Relaxed structures from a DFT study of a Ga vacancy near the interface of pseudomorphic Al0.25Ga0.75N on GaN(0001)

They can include metastable forms and reference structures, such as a clean host or a free molecule. Learned potentials proposed many of the starting structures, and made any amorphous part.

A periodic cell (Al20Ga139N160, charge +2, net moment 1 μB), relaxed in r2SCAN:
319
Lattice="12.7344 0 0 0 11.0283 0 0 0 25.7721" pbc="T T T"
N 3.131 1.807 0.735
N 6.348 1.847 0.694
N 9.529 1.841 0.663
N 12.709 1.823 0.728
N 4.778 4.579 0.691
N 7.963 4.604 0.719
N 11.132 4.598 0.722
N 6.357 7.349 0.66
N 3.185 7.356 0.716
N 9.543 7.36 0.716
N 12.714 7.356 0.677
N 1.573 10.097 0.725
N 4.761 10.109 0.718
N 7.946 10.111 0.713
N 11.122 10.109 0.716
N 1.583 4.591 0.896
Ga 4.766 0.933 1.342
Ga 7.948 0.925 1.335
Ga 11.104 0.915 1.348
Ga 3.197 3.664 1.335
Ga 9.544 3.67 1.346
Ga 12.701 3.661 1.343
Ga 4.773 6.425 1.336
Ga 7.954 6.44 1.346
Ga 11.136 6.437 1.349
Ga 1.569 6.457 1.323
Ga 12.704 9.177 1.349
Ga 1.541 0.893 1.397
Ga 6.376 3.683 1.355
Ga 3.146 9.178 1.376
Ga 6.381 9.171 1.358
Ga 9.54 9.19 1.356
N 1.572 0.91 3.328
N 4.764 0.915 3.288
N 7.945 0.92 3.29
N 11.122 0.917 3.301
N 3.183 3.668 3.296
N 6.361 3.675 3.3
N 9.541 3.671 3.299
N 12.719 3.669 3.306
N 1.58 6.441 3.295
N 4.77 6.428 3.29
N 7.947 6.436 3.298
N 11.132 6.433 3.303
N 3.173 9.19 3.311
N 6.354 9.185 3.298
N 9.536 9.19 3.305
N 12.719 9.187 3.303
Ga 3.172 1.833 3.94
Ga 6.357 1.837 3.936
Ga 9.534 1.837 3.941
Ga 12.711 1.836 3.948
Ga 1.581 4.596 3.922
Ga 4.77 4.594 3.937
Ga 7.953 4.596 3.936
Ga 11.13 4.595 3.937
Ga 3.176 7.344 3.936
Ga 6.357 7.346 3.941
Ga 9.54 7.352 3.939
Ga 12.721 7.35 3.941
Ga 4.766 10.109 3.94
Ga 7.948 10.112 3.937
Ga 11.128 10.108 3.941
Ga 1.573 10.098 3.954
N 3.177 1.835 5.889
N 6.359 1.836 5.886
N 9.541 1.836 5.891
N 12.724 1.836 5.897
N 1.586 4.593 5.88
N 4.77 4.593 5.888
N 7.953 4.594 5.888
N 11.135 4.594 5.89
N 3.179 7.349 5.888
N 12.728 7.35 5.892
N 6.36 7.351 5.89
N 9.543 7.351 5.891
N 1.584 10.104 5.899
N 4.769 10.108 5.889
N 7.95 10.109 5.888
N 11.135 10.108 5.893
Ga 1.585 0.917 6.53
Ga 4.77 0.918 6.53
Ga 7.951 0.917 6.53
Ga 11.134 0.917 6.533
Ga 3.177 3.675 6.525
Ga 6.363 3.674 6.529
Ga 9.545 3.675 6.529
Ga 12.73 3.676 6.528
Ga 1.587 6.429 6.526
Ga 4.77 6.43 6.53
Ga 7.954 6.431 6.529
Ga 11.136 6.431 6.529
Ga 3.179 9.186 6.532
Ga 6.362 9.189 6.529
Ga 9.544 9.189 6.53
Ga 12.726 9.187 6.534
N 1.586 0.918 8.479
N 4.77 0.918 8.479
N 7.952 0.918 8.479
N 11.136 0.918 8.482
N 3.179 3.675 8.476
N 6.362 3.675 8.48
N 9.545 3.675 8.479
N 12.73 3.676 8.481
N 1.587 6.431 8.477
N 4.77 6.431 8.479
N 7.954 6.432 8.479
N 11.137 6.432 8.479
N 3.179 9.188 8.483
N 6.362 9.189 8.478
N 9.544 9.189 8.482
N 12.728 9.189 8.482
Ga 3.176 1.838 9.119
Ga 6.36 1.836 9.122
Ga 9.543 1.838 9.12
Ga 12.727 1.836 9.121
Ga 1.587 4.595 9.121
Ga 4.767 4.594 9.121
Ga 7.954 4.595 9.121
Ga 11.135 4.595 9.121
Ga 3.177 7.349 9.122
Ga 6.361 7.351 9.12
Ga 9.544 7.35 9.122
Ga 12.728 7.35 9.12
Ga 1.584 10.109 9.122
Ga 4.77 10.109 9.123
Ga 7.95 10.109 9.122
Ga 11.136 10.109 9.123
N -0.001 1.834 11.07
N 3.183 1.837 11.066
N 6.366 1.834 11.071
N 9.55 1.837 11.066
N 1.594 4.596 11.07
N 4.772 4.596 11.07
N 7.961 4.596 11.07
N 11.14 4.596 11.07
N 3.183 7.348 11.07
N 9.55 7.349 11.071
N 0 7.35 11.066
N 6.366 7.352 11.066
N 1.589 10.109 11.072
N 4.777 10.11 11.071
N 7.955 10.11 11.071
N 11.144 10.109 11.072
Ga 1.594 0.918 11.717
Ga 4.775 0.918 11.716
Ga 7.962 0.918 11.716
Ga 11.142 0.918 11.716
Ga 0.002 3.675 11.704
Ga 3.185 3.673 11.716
Ga 6.369 3.675 11.704
Ga 9.553 3.674 11.716
Ga 1.592 6.433 11.717
Ga 4.778 6.434 11.717
Ga 7.959 6.434 11.716
Ga 11.146 6.433 11.717
Ga 0.001 9.186 11.716
Ga 3.185 9.188 11.705
Ga 6.368 9.187 11.717
Ga 9.552 9.189 11.706
N 0.003 3.676 13.643
N 6.371 3.677 13.644
N 3.186 9.189 13.645
N 9.552 9.19 13.646
N 1.624 0.935 13.67
N 4.747 0.935 13.669
N 7.992 0.936 13.668
N 11.114 0.935 13.668
N 3.186 3.64 13.668
N 9.554 3.641 13.668
N 1.564 6.451 13.669
N 4.808 6.453 13.669
N 7.93 6.452 13.668
N 11.176 6.45 13.67
N 0.001 9.153 13.669
N 6.369 9.155 13.669
Ga -0.001 1.839 14.287
Al 3.185 1.837 14.275
Ga 6.37 1.838 14.286
Al 9.553 1.838 14.274
Ga 1.593 4.596 14.288
Ga 4.778 4.596 14.286
Ga 7.963 4.597 14.287
Ga 11.146 4.595 14.29
Al 0.003 7.351 14.278
Ga 3.184 7.352 14.293
Al 6.369 7.354 14.277
Ga 9.553 7.353 14.29
Ga 1.593 10.105 14.288
Ga 4.776 10.107 14.289
Ga 7.96 10.108 14.291
Ga 11.144 10.108 14.29
N 3.188 1.837 16.166
N 9.557 1.838 16.164
N 0.001 1.876 16.238
N 6.375 1.875 16.237
N 1.567 4.578 16.239
N 4.814 4.581 16.237
N 7.939 4.581 16.237
N 11.183 4.577 16.242
N 0.007 7.35 16.169
N 3.187 7.388 16.246
N 6.373 7.356 16.169
N 9.558 7.389 16.241
N 1.627 10.084 16.239
N 4.748 10.089 16.242
N 7.993 10.091 16.244
N 11.117 10.091 16.242
Ga 1.595 0.916 16.83
Ga 4.778 0.921 16.835
Ga 7.974 0.923 16.841
Ga 11.14 0.922 16.845
Al 0.01 3.677 16.845
Ga 3.191 3.673 16.835
Al 6.378 3.68 16.83
Ga 9.56 3.669 16.842
Ga 4.788 6.44 16.845
Ga 7.96 6.441 16.845
Ga 11.155 6.437 16.846
Ga 0.004 9.179 16.848
Al 3.189 9.19 16.848
Al 9.556 9.191 16.843
Ga 1.592 6.434 16.852
Ga 6.37 9.185 16.852
N 0.019 3.677 18.741
N 6.387 3.685 18.718
N 3.192 9.193 18.746
N 9.555 9.193 18.734
N 1.615 0.924 18.778
N 4.755 0.941 18.791
N 8.003 0.939 18.797
N 11.114 0.936 18.801
N 3.198 3.641 18.789
N 9.566 3.638 18.797
N 1.57 6.444 18.812
N 4.817 6.458 18.8
N 7.934 6.461 18.8
N 11.183 6.453 18.8
N 0.004 9.145 18.805
N 6.367 9.159 18.815
Al 3.173 1.829 19.345
Ga 0.004 1.839 19.395
Al 9.559 1.841 19.402
Ga 6.384 1.857 19.379
Ga 1.61 4.586 19.415
Ga 4.801 4.595 19.384
Ga 7.974 4.6 19.391
Ga 11.161 4.595 19.399
Al 0.009 7.345 19.41
Ga 3.191 7.356 19.411
Al 6.374 7.355 19.404
Ga 9.562 7.362 19.404
Ga 1.596 10.101 19.405
Ga 4.773 10.119 19.41
Ga 7.972 10.111 19.402
Ga 11.143 10.104 19.405
N 3.143 1.808 21.208
N 9.555 1.843 21.296
N 6.386 1.902 21.335
N 4.842 4.576 21.341
N 7.966 4.596 21.346
N 0.013 7.335 21.296
N 6.372 7.36 21.301
N 0 1.866 21.357
N 1.617 4.548 21.405
N 11.203 4.58 21.356
N 3.197 7.39 21.37
N 9.565 7.399 21.363
N 1.62 10.077 21.372
N 4.743 10.133 21.409
N 7.991 10.097 21.369
N 11.113 10.088 21.366
Ga 1.586 0.908 21.948
Ga 4.751 1.004 21.88
Ga 3.245 3.603 21.902
Al 0.029 3.672 21.944
Al 6.417 3.703 21.949
Ga 6.368 9.193 21.946
Ga 7.963 0.933 21.95
Ga 11.136 0.919 21.96
Ga 9.58 3.677 21.961
Ga 1.597 6.412 22.005
Ga 4.785 6.427 21.952
Ga 7.972 6.448 21.956
Ga 11.159 6.436 21.966
Al 3.18 9.189 21.962
Al 9.553 9.196 21.965
Ga 12.729 9.162 21.969
N 4.606 1.626 23.767
N 3.767 3.111 23.758
N 12.577 3.567 23.814
N 6.513 3.756 23.843
N 1.551 0.885 23.928
N 7.95 0.948 23.921
N 11.069 0.925 23.924
N 9.585 3.642 23.924
N 4.806 6.408 23.925
N 7.949 6.48 23.919
N 11.163 6.459 23.929
N 1.534 6.56 23.904
N 6.364 9.136 23.923
N 12.696 9.14 23.932
N 3.163 9.181 23.87
N 9.528 9.206 23.863
Al 9.533 1.848 24.532
Ga 6.406 1.965 24.52
Ga 4.893 4.548 24.518
Ga 8.04 4.64 24.537
Ga 11.158 4.624 24.549
Ga 3.15 7.256 24.541
Al 6.383 7.303 24.533
Al 12.72 7.333 24.548
Ga 9.558 7.379 24.532
Ga 1.543 10.058 24.544
Ga 7.957 10.123 24.536
Ga 11.116 10.102 24.533
Ga 12.683 1.802 24.556
Ga 4.75 9.786 24.635
Al 2.981 1.747 24.679

A periodic cell (Al20Ga139N160, charge +3), relaxed in r2SCAN:
319
Lattice="12.7344 0 0 0 11.0283 0 0 0 25.7721" pbc="T T T"
N 1.562 4.622 0.381
N 3.18 1.818 0.662
N 6.365 1.842 0.71
N 9.547 1.843 0.658
N 12.732 1.827 0.704
N 4.783 4.604 0.696
N 7.95 4.603 0.696
N 11.128 4.608 0.699
N 3.191 7.361 0.705
N 6.359 7.352 0.655
N 9.543 7.354 0.703
N 12.712 7.355 0.657
N 1.589 10.108 0.701
N 4.777 10.107 0.696
N 7.957 10.11 0.702
N 11.128 10.105 0.7
Ga 7.975 0.913 1.346
Ga 11.106 0.899 1.342
Ga 9.526 3.666 1.342
Ga 7.954 6.445 1.346
Ga 6.38 9.184 1.349
Ga 12.707 9.207 1.345
Ga 1.554 0.898 1.378
Ga 4.823 0.884 1.375
Ga 3.357 3.562 1.383
Ga 12.543 3.577 1.394
Ga 6.418 3.657 1.38
Ga 11.124 6.444 1.351
Ga 4.782 6.479 1.375
Ga 1.571 6.644 1.382
Ga 3.189 9.217 1.359
Ga 9.541 9.186 1.354
N 1.59 0.917 3.3
N 4.77 0.921 3.298
N 7.956 0.922 3.289
N 11.138 0.922 3.286
N 0.003 3.68 3.277
N 3.176 3.676 3.257
N 6.361 3.676 3.301
N 9.547 3.675 3.286
N 1.586 6.428 3.269
N 4.775 6.435 3.297
N 7.951 6.434 3.289
N 11.137 6.436 3.292
N 3.18 9.19 3.295
N 6.362 9.189 3.29
N 9.546 9.192 3.296
N 12.732 9.187 3.287
Ga 1.583 4.598 3.937
Ga 9.542 7.358 3.947
Ga 7.957 10.111 3.947
Ga 11.134 10.109 3.947
Ga 3.177 1.819 3.962
Ga 6.373 1.834 3.958
Ga 9.546 1.838 3.95
Ga 12.726 1.824 3.957
Ga 4.786 4.607 3.959
Ga 7.962 4.603 3.953
Ga 11.123 4.608 3.952
Ga 3.19 7.358 3.957
Ga 6.374 7.358 3.957
Ga 12.711 7.358 3.956
Ga 1.585 10.099 3.955
Ga 4.777 10.102 3.957
N 3.18 1.842 5.887
N 6.364 1.838 5.891
N 9.548 1.839 5.888
N 12.732 1.841 5.886
N 1.591 4.595 5.866
N 4.768 4.594 5.885
N 7.956 4.595 5.888
N 11.142 4.594 5.884
N -0.001 7.351 5.886
N 3.178 7.351 5.886
N 6.363 7.352 5.891
N 9.547 7.352 5.887
N 1.589 10.11 5.89
N 4.771 10.11 5.891
N 7.955 10.11 5.887
N 11.141 10.11 5.886
Ga 1.587 0.918 6.543
Ga 4.775 0.918 6.545
Ga 7.957 0.917 6.542
Ga 11.137 0.918 6.541
Ga 3.179 3.678 6.544
Ga 6.366 3.675 6.544
Ga 9.547 3.675 6.541
Ga 12.731 3.677 6.54
Ga 1.588 6.432 6.54
Ga 4.773 6.435 6.544
Ga 7.957 6.434 6.543
Ga 11.137 6.434 6.54
Ga 3.18 9.191 6.545
Ga 6.366 9.192 6.543
Ga 9.547 9.191 6.539
Ga 12.73 9.192 6.542
N 1.589 0.919 8.482
N 4.771 0.92 8.483
N 7.955 0.919 8.483
N 11.141 0.919 8.481
N -0.001 3.677 8.48
N 3.179 3.677 8.48
N 6.363 3.677 8.485
N 9.549 3.677 8.481
N 1.59 6.43 8.479
N 4.771 6.432 8.482
N 7.956 6.433 8.483
N 11.14 6.433 8.48
N 3.181 9.189 8.486
N 6.364 9.191 8.484
N 9.548 9.191 8.483
N 12.732 9.189 8.481
Ga 3.181 1.838 9.129
Ga 6.365 1.837 9.131
Ga 9.548 1.838 9.126
Ga 12.732 1.837 9.129
Ga 1.59 4.595 9.132
Ga 4.771 4.596 9.131
Ga 7.958 4.596 9.129
Ga 11.139 4.596 9.128
Ga 3.181 7.35 9.13
Ga 6.365 7.352 9.127
Ga 9.548 7.352 9.127
Ga 12.732 7.351 9.126
Ga 1.587 10.11 9.13
Ga 4.774 10.11 9.131
Ga 7.956 10.11 9.129
Ga 11.141 10.11 9.127
N -0.001 1.836 11.077
N 3.182 1.839 11.074
N 6.364 1.836 11.079
N 9.549 1.838 11.07
N 1.593 4.595 11.079
N 4.77 4.595 11.079
N 7.959 4.596 11.077
N 11.139 4.596 11.075
N 3.181 7.348 11.078
N 9.549 7.349 11.075
N -0.001 7.351 11.07
N 6.364 7.351 11.073
N 1.588 10.111 11.077
N 4.775 10.111 11.078
N 7.955 10.11 11.076
N 11.143 10.11 11.075
Ga 1.592 0.92 11.719
Ga 4.771 0.92 11.72
Ga 7.959 0.919 11.716
Ga 11.139 0.919 11.715
Ga 3.182 3.674 11.721
Ga 6.365 3.676 11.708
Ga 9.549 3.673 11.715
Ga 12.732 3.676 11.707
Ga 1.588 6.433 11.719
Ga 4.775 6.433 11.719
Ga 7.956 6.434 11.716
Ga 11.142 6.434 11.715
Ga 3.181 9.19 11.705
Ga 6.366 9.188 11.716
Ga 9.549 9.19 11.705
Ga 12.732 9.188 11.715
N 1.623 0.937 13.679
N 4.742 0.937 13.68
N 7.989 0.937 13.674
N 11.11 0.936 13.673
N 3.182 3.639 13.683
N 9.549 3.639 13.673
N -0.001 3.676 13.655
N 6.364 3.676 13.656
N 1.559 6.449 13.678
N 4.805 6.449 13.68
N 7.927 6.45 13.674
N 11.171 6.451 13.672
N 3.182 9.19 13.651
N 6.366 9.154 13.675
N 9.549 9.19 13.65
N 12.732 9.154 13.673
Al 3.182 1.837 14.28
Ga 6.368 1.836 14.283
Al 9.55 1.838 14.272
Ga 12.731 1.836 14.283
Ga 1.59 4.594 14.289
Ga 4.774 4.594 14.29
Ga 7.96 4.596 14.283
Ga 11.139 4.596 14.282
Ga 3.182 7.353 14.282
Al 6.368 7.352 14.272
Ga 9.55 7.352 14.284
Al 12.73 7.352 14.271
Ga 1.589 10.107 14.284
Ga 4.774 10.106 14.284
Ga 7.959 10.108 14.284
Ga 11.141 10.108 14.284
N 3.182 1.839 16.188
N 9.551 1.838 16.17
N 6.369 1.871 16.246
N 12.731 1.871 16.244
N 7.93 4.577 16.244
N 11.171 4.578 16.242
N 3.183 7.39 16.244
N 6.369 7.352 16.17
N 9.551 7.387 16.245
N 12.73 7.352 16.167
N 1.62 10.088 16.246
N 4.744 10.088 16.246
N 7.99 10.091 16.245
N 11.111 10.091 16.245
N 1.562 4.576 16.26
N 4.803 4.576 16.265
Ga 1.587 0.915 16.832
Ga 4.776 0.916 16.83
Ga 7.969 0.92 16.835
Ga 11.134 0.919 16.838
Ga 3.18 3.668 16.842
Al 6.376 3.672 16.828
Ga 9.552 3.668 16.837
Al 12.724 3.672 16.826
Ga 1.582 6.446 16.826
Ga 4.781 6.447 16.828
Ga 7.956 6.436 16.836
Ga 11.146 6.435 16.839
Al 3.181 9.191 16.835
Ga 6.37 9.184 16.835
Al 9.551 9.189 16.834
Ga 12.729 9.182 16.838
N 6.38 3.67 18.733
N 12.72 3.67 18.726
N 3.181 9.188 18.737
N 9.551 9.189 18.733
N 1.614 0.928 18.802
N 4.75 0.928 18.802
N 7.994 0.939 18.803
N 11.109 0.937 18.804
N 9.552 3.636 18.805
N 11.176 6.449 18.804
N 1.554 6.465 18.794
N 4.809 6.466 18.802
N 7.928 6.45 18.804
N 12.729 9.149 18.805
N 6.371 9.154 18.803
N 3.181 3.638 18.867
Ga 1.534 4.622 19.343
Ga 4.823 4.617 19.332
Al 3.181 1.792 19.352
Ga 6.375 1.836 19.387
Al 9.553 1.837 19.396
Ga 12.726 1.843 19.397
Ga 7.968 4.595 19.393
Ga 11.142 4.593 19.401
Ga 3.175 7.36 19.398
Al 6.378 7.359 19.39
Ga 9.554 7.359 19.393
Al 12.727 7.354 19.402
Ga 1.588 10.094 19.393
Ga 4.773 10.094 19.389
Ga 7.97 10.107 19.389
Ga 11.134 10.106 19.395
N 3.182 1.813 21.294
N 9.553 1.839 21.294
N 0.004 7.34 21.298
N 6.37 7.353 21.291
N 0.004 1.88 21.367
N 6.366 1.875 21.365
N 1.542 4.588 21.353
N 4.821 4.588 21.367
N 7.927 4.575 21.366
N 11.185 4.575 21.367
N 3.178 7.383 21.369
N 9.551 7.39 21.362
N 1.621 10.084 21.367
N 4.74 10.087 21.365
N 7.994 10.094 21.359
N 11.109 10.09 21.363
Ga 3.171 3.686 21.479
Ga 1.571 0.907 21.939
Ga 4.787 0.911 21.934
Al 6.38 3.668 21.939
Ga 7.96 6.438 21.948
Ga 4.78 6.463 21.931
Ga 6.378 9.188 21.936
Ga 12.723 9.17 21.949
Ga 7.975 0.921 21.951
Ga 11.136 0.92 21.957
Al 0.005 3.677 22.001
Ga 9.563 3.668 21.951
Ga 1.58 6.429 22.014
Ga 11.147 6.434 21.955
Al 3.179 9.186 21.955
Al 9.551 9.189 21.954
N 1.599 0.913 23.914
N 4.753 0.939 23.913
N 7.989 0.949 23.921
N 11.101 0.93 23.924
N 9.553 3.634 23.919
N 12.689 3.643 23.867
N 6.363 3.664 23.852
N 1.55 6.525 23.935
N 4.818 6.493 23.913
N 7.918 6.454 23.92
N 11.162 6.451 23.922
N 12.705 9.139 23.919
N 3.189 9.199 23.863
N 6.384 9.165 23.907
N 9.542 9.189 23.855
Ga 6.384 1.831 24.538
Al 9.555 1.84 24.525
Ga 12.714 1.862 24.513
Ga 8.018 4.607 24.515
Ga 11.175 4.597 24.502
Al 12.716 7.335 24.518
Ga 3.152 7.351 24.517
Al 6.404 7.398 24.529
Ga 9.554 7.361 24.519
Ga 1.554 10.04 24.514
Ga 4.798 10.056 24.515
Ga 7.979 10.119 24.52
Ga 11.123 10.107 24.513
Al 3.167 1.436 24.645
Ga 5.091 4.791 24.617
N 1.73 4.543 24.979

A periodic cell (Al20Ga139N160, charge +3), relaxed in r2SCAN:
319
Lattice="12.7344 0 0 0 11.0283 0 0 0 25.7721" pbc="T T T"
N 3.183 1.825 0.678
N 6.365 1.841 0.712
N 9.548 1.84 0.669
N 12.729 1.83 0.719
N 4.786 4.599 0.718
N 7.957 4.599 0.717
N 11.133 4.599 0.722
N 3.191 7.36 0.719
N 6.368 7.353 0.67
N 9.547 7.356 0.716
N 12.724 7.357 0.679
N 1.59 10.105 0.715
N 4.777 10.106 0.716
N 7.959 10.11 0.714
N 11.134 10.107 0.717
N 1.591 4.596 0.902
Ga 1.593 0.916 1.343
Ga 4.775 0.918 1.341
Ga 7.962 0.922 1.337
Ga 11.129 0.919 1.341
Ga 3.198 3.661 1.309
Ga 9.544 3.669 1.342
Ga 12.721 3.668 1.323
Ga 4.785 6.439 1.344
Ga 7.953 6.439 1.343
Ga 11.141 6.439 1.346
Ga 1.586 6.452 1.316
Ga 6.371 9.184 1.342
Ga 12.729 9.19 1.342
Ga 6.372 3.674 1.351
Ga 3.184 9.195 1.352
Ga 9.546 9.191 1.353
N 1.589 0.918 3.297
N 4.773 0.919 3.296
N 7.957 0.921 3.294
N 11.134 0.92 3.296
N 3.187 3.672 3.295
N 6.366 3.676 3.302
N 9.545 3.675 3.296
N 12.726 3.674 3.303
N 1.587 6.443 3.3
N 4.777 6.437 3.298
N 7.954 6.436 3.298
N 11.139 6.437 3.3
N 3.182 9.194 3.303
N 6.365 9.189 3.296
N 9.546 9.191 3.304
N 12.729 9.192 3.297
Ga 3.181 1.832 3.932
Ga 6.364 1.838 3.933
Ga 9.544 1.839 3.937
Ga 12.727 1.831 3.93
Ga 1.589 4.598 3.917
Ga 4.777 4.599 3.93
Ga 7.955 4.598 3.934
Ga 11.13 4.599 3.931
Ga 3.185 7.357 3.932
Ga 6.366 7.356 3.939
Ga 9.543 7.356 3.937
Ga 12.725 7.358 3.935
Ga 1.586 10.108 3.935
Ga 4.775 10.111 3.934
Ga 7.953 10.113 3.934
Ga 11.135 10.111 3.935
N 3.182 1.84 5.885
N 6.366 1.838 5.887
N 9.548 1.838 5.889
N 12.732 1.84 5.885
N 1.591 4.596 5.878
N 4.773 4.595 5.885
N 7.958 4.596 5.888
N 11.142 4.595 5.886
N 0 7.353 5.888
N 3.182 7.353 5.886
N 6.366 7.353 5.89
N 9.549 7.352 5.889
N 1.59 10.111 5.888
N 4.774 10.11 5.888
N 7.957 10.11 5.888
N 11.141 10.11 5.888
Ga 1.591 0.919 6.524
Ga 4.777 0.918 6.526
Ga 7.958 0.918 6.528
Ga 11.14 0.919 6.526
Ga 0.001 3.677 6.525
Ga 3.183 3.677 6.524
Ga 6.368 3.675 6.526
Ga 9.549 3.675 6.526
Ga 1.592 6.432 6.525
Ga 4.776 6.433 6.526
Ga 7.959 6.433 6.528
Ga 11.141 6.433 6.526
Ga -0.001 9.193 6.527
Ga 3.184 9.192 6.527
Ga 6.367 9.191 6.528
Ga 9.549 9.191 6.528
N 1.589 0.921 8.476
N 4.772 0.92 8.476
N 7.956 0.92 8.478
N 11.141 0.92 8.477
N 3.18 3.678 8.475
N 6.364 3.677 8.479
N 9.549 3.678 8.477
N 12.732 3.677 8.478
N 1.589 6.433 8.476
N 4.772 6.433 8.476
N 7.956 6.434 8.478
N 11.14 6.433 8.477
N 3.18 9.191 8.479
N 6.364 9.192 8.478
N 9.548 9.191 8.481
N 12.732 9.191 8.478
Ga 3.179 1.84 9.118
Ga 6.362 1.838 9.12
Ga 9.546 1.84 9.118
Ga 12.73 1.838 9.12
Ga 1.589 4.597 9.121
Ga 4.77 4.597 9.12
Ga 7.955 4.598 9.12
Ga 11.137 4.597 9.121
Ga 3.179 7.352 9.12
Ga 6.363 7.354 9.118
Ga 9.546 7.353 9.121
Ga 12.73 7.353 9.118
Ga 1.586 10.111 9.12
Ga 4.772 10.111 9.121
Ga 7.953 10.112 9.122
Ga 11.139 10.111 9.121
N 0 1.835 11.07
N 3.183 1.838 11.065
N 6.366 1.835 11.07
N 9.551 1.838 11.066
N 1.593 4.596 11.07
N 4.772 4.596 11.07
N 7.961 4.596 11.07
N 11.14 4.596 11.07
N 3.183 7.349 11.07
N 9.551 7.349 11.071
N 0 7.352 11.065
N 6.366 7.352 11.065
N 1.589 10.111 11.07
N 4.777 10.111 11.071
N 7.956 10.11 11.072
N 11.144 10.11 11.071
Ga 1.594 0.919 11.717
Ga 4.775 0.919 11.716
Ga 7.961 0.919 11.716
Ga 11.142 0.919 11.717
Ga 0.001 3.675 11.705
Ga 3.184 3.674 11.716
Ga 6.368 3.675 11.705
Ga 9.551 3.673 11.716
Ga 1.591 6.433 11.716
Ga 4.778 6.433 11.716
Ga 7.958 6.433 11.716
Ga 11.145 6.433 11.717
Ga 0 9.188 11.716
Ga 3.184 9.189 11.705
Ga 6.367 9.187 11.716
Ga 9.551 9.189 11.705
N 0 3.675 13.647
N 6.367 3.675 13.647
N 3.183 9.19 13.647
N 9.55 9.19 13.647
N 1.622 0.936 13.67
N 4.744 0.936 13.67
N 7.989 0.936 13.67
N 11.111 0.936 13.671
N 3.183 3.64 13.67
N 9.55 3.64 13.67
N 1.561 6.45 13.67
N 4.805 6.45 13.67
N 7.928 6.45 13.669
N 11.173 6.45 13.67
N -0.001 9.154 13.67
N 6.366 9.155 13.67
Al 3.183 1.838 14.277
Ga 6.366 1.838 14.291
Al 9.549 1.838 14.278
Ga 12.732 1.838 14.291
Ga 1.591 4.595 14.29
Ga 4.774 4.595 14.29
Ga 7.957 4.595 14.29
Ga 11.141 4.595 14.291
Al -0.001 7.352 14.277
Ga 3.182 7.352 14.29
Al 6.366 7.352 14.277
Ga 9.549 7.352 14.29
Ga 1.59 10.108 14.29
Ga 4.774 10.109 14.291
Ga 7.957 10.109 14.291
Ga 11.141 10.109 14.291
N 3.184 1.836 16.17
N 9.551 1.836 16.171
N 0 1.872 16.244
N 6.368 1.872 16.245
N 1.562 4.575 16.243
N 4.807 4.576 16.243
N 7.929 4.576 16.244
N 11.174 4.576 16.244
N 0.001 7.351 16.17
N 3.184 7.386 16.243
N 6.368 7.352 16.169
N 9.551 7.387 16.244
N 1.623 10.089 16.244
N 4.745 10.09 16.245
N 7.99 10.091 16.245
N 11.113 10.09 16.245
Ga 1.598 0.92 16.846
Ga 4.77 0.921 16.848
Ga 7.965 0.921 16.85
Ga 11.136 0.921 16.847
Al 0.001 3.675 16.842
Ga 3.185 3.668 16.846
Al 6.368 3.674 16.844
Ga 9.551 3.667 16.847
Ga 1.587 6.434 16.846
Ga 4.783 6.435 16.845
Ga 7.953 6.436 16.848
Ga 11.148 6.436 16.845
Ga 0.001 9.181 16.848
Al 3.184 9.188 16.844
Ga 6.368 9.182 16.849
Al 9.551 9.189 16.845
N 0.001 3.675 18.737
N 6.368 3.674 18.737
N 3.183 9.188 18.738
N 9.55 9.19 18.738
N 1.625 0.933 18.803
N 4.743 0.936 18.807
N 7.991 0.938 18.808
N 11.109 0.935 18.806
N 3.184 3.637 18.804
N 9.55 3.637 18.806
N 1.56 6.449 18.805
N 4.81 6.452 18.801
N 7.927 6.451 18.806
N 11.174 6.452 18.802
N 0 9.15 18.807
N 6.367 9.152 18.806
Ga 0 1.84 19.399
Al 3.181 1.836 19.402
Ga 6.366 1.843 19.408
Al 9.55 1.837 19.407
Ga 1.589 4.59 19.403
Ga 4.782 4.593 19.402
Ga 7.953 4.592 19.406
Ga 11.147 4.593 19.398
Al 0 7.347 19.402
Ga 3.185 7.354 19.402
Al 6.368 7.352 19.405
Ga 9.55 7.358 19.407
Ga 1.597 10.103 19.408
Ga 4.769 10.104 19.407
Ga 7.964 10.106 19.408
Ga 11.137 10.104 19.408
N 3.179 1.833 21.293
N 9.553 1.839 21.302
N 12.733 7.346 21.296
N 6.371 7.354 21.298
N 0.004 1.869 21.359
N 6.365 1.874 21.371
N 1.567 4.575 21.374
N 4.813 4.581 21.359
N 7.928 4.576 21.369
N 11.174 4.581 21.358
N 3.19 7.385 21.361
N 9.552 7.391 21.369
N 1.623 10.084 21.371
N 4.741 10.088 21.369
N 7.992 10.092 21.369
N 11.111 10.089 21.369
Ga 1.597 0.917 21.965
Ga 4.766 0.922 21.966
Ga 7.966 0.924 21.967
Ga 11.14 0.923 21.967
Al 0.001 3.674 21.96
Ga 3.187 3.669 21.977
Al 6.367 3.675 21.964
Ga 9.556 3.671 21.964
Ga 1.59 6.427 21.98
Ga 4.786 6.437 21.963
Ga 7.955 6.437 21.966
Ga 11.147 6.436 21.967
Ga 0 9.176 21.968
Al 3.181 9.183 21.967
Ga 6.369 9.185 21.966
Al 9.55 9.192 21.969
N 12.56 3.582 23.815
N 1.618 0.927 23.93
N 4.745 0.925 23.927
N 7.991 0.942 23.93
N 11.097 0.925 23.929
N 3.376 3.528 23.872
N 9.539 3.64 23.927
N 6.384 3.676 23.868
N 4.818 6.458 23.929
N 7.923 6.458 23.929
N 11.163 6.457 23.931
N 1.557 6.655 23.875
N 3.189 9.198 23.869
N 6.371 9.153 23.928
N 9.544 9.192 23.867
N 12.72 9.157 23.929
Ga 0.006 1.835 24.541
Ga 6.363 1.841 24.53
Al 9.547 1.84 24.542
Ga 4.777 4.612 24.543
Ga 7.955 4.612 24.54
Ga 11.149 4.615 24.546
Ga 3.195 7.342 24.543
Al 6.371 7.357 24.541
Ga 9.542 7.362 24.532
Ga 1.586 10.095 24.53
Ga 4.779 10.094 24.54
Ga 7.96 10.111 24.531
Ga 11.124 10.105 24.538
Al 3.17 1.809 24.556
Al 12.705 7.353 24.555
